Computed values

Formula & System & Functional & Remark & Angle of reflection θ$_{r}$ of Ar relative to the normal [deg] & Angle through which the reflected Ar projectile is deflected from its original direction [deg] \\
\hline
fluorinated monoclinic HfO$_{2}$($\bar{1}$11) surface with 18.3 F atoms per nm² & one impact of a neutral 25 eV Ar atom, incident along the normal, on a line that passes 1.88 Å from F 1.8 Å above the top and 1.18 Å from F 1.2 Å above the top, slab at 0 K & r²SCAN molecular dynamics & not checked against measurements; one trajectory, not a mean & 16 & 164 \\